ScInF6 [R-3]
functional: an optimally tuned hybrid with spin-orbit coupling
theoretical VBM–CBM gap: 11.55 eV

Pd3Sn2Sb [Cmcm]
functional: r2SCAN+rVV10
crystallographic density D_x: 9.40 g cm⁻³
ΔE vs. competing phases: 5 meV atom⁻¹
atomization energy per atom: 4.34 eV/atom
D(E_F): 0.48 per eV per atom

ThPt2Ge2 [P4/nmm]
functional: DFT (r2SCAN)
enthalpy of formation: -0.99 eV/atom

Bi5S8 [F-43m]
functional: r2SCAN+rVV10
incompressibility: 36 GPa

CsI4 [P21/c]
functional: G0W0 with spin-orbit coupling
theoretical VBM–CBM gap: 3.02 eV

La3InGe [Fmm2]
functional: DFT (r2SCAN)
magnetic moment: 0.16 μ_B/atom

NaGaTe2 [I4/mcm], temperature: 300
functional: Boltzmann equation in PET-MAD, on a structure that the potential relaxed and DFT didn't
ratio of coherences' conductivity κ_C to total lattice thermal conductivity at room temperature (Boltzmann equation, machine-learned force field): 11.43 %
proportion of heat-carrying phonon scattering due to 4-phonon interactions at room temperature (Peierls-Boltzmann equation, machine-learning force field): 30.1 %
MLIP-BTE mean free path Λ_50 at 50% thermal conductivity accumulation at room temperature: 5.1 nm
lattice thermal conductivity along the a axis at room temperature from the Boltzmann transport equation with a machine learning interatomic potential: 0.50 W m⁻¹ K⁻¹
b-axis lattice thermal conductivity at room temperature (machine-learned interatomic potential, phonon BTE): 0.50 W m⁻¹ K⁻¹
MLIP-based BTE lattice thermal conductivity along c at room temperature: 1.81 W m⁻¹ K⁻¹

ScHf [P-6m2], (21-30) facet
functional: DFT-PBEsol
surface energy σ: 1.72 J m-2

SiSe2 [I-42d], (110) facet, atoms: as cut
functional: band alignment in G0W0 (on r2SCAN's bands)
G0W0 ionization potential: 7.33 eV
electron affinity from one-shot GW: 3.43 eV

moissanite-6H (SiC), gold incorporated on the silicon sublattice
functional: the study of a defect (r2SCAN, against HSE06's band edges)
mid-gap defect formation energy in the most favourable chemical-potential limit: 6.02 eV
defect formation energy at mid-gap on the lowest-energy site under the most favorable growth conditions: 6.02 eV

Co2Al5 [P63/mmc], (0001) surface, no spin
functional: DFT (r2SCAN)
E_vac − E_F: 3.73 eV

Sc2RhGa [Fm-3m]
functional: DFT (r2SCAN)
modulus of rigidity: 43 GPa
elastic modulus: 114 GPa

Mn4N3 [P4/mmm]
functional: DFT (r2SCAN)
enthalpy of formation: -0.57 eV/atom

Bi4As2S3 [P-3m1]
functional: rev-vdW-DF2
crystallographic density D_x: 7.51 g cm⁻³
ΔE vs. competing phases: 50 meV atom⁻¹

YPd2Cu2Ag [Imm2], (103) surface
functional: DFT (r2SCAN)
surface energy σ: 1.58 J m-2

TlSnS3 [P-1]
functional: derived from HSE06, and from the study of self-trapping (r2SCAN+rVV10, with the carrier's self-interaction removed), with any spin-orbit correction
theoretical energy gap, corrected for any spin-orbit coupling, minus the depth of the self-trapped hole (STH) state measured from the VBM: 1.08 eV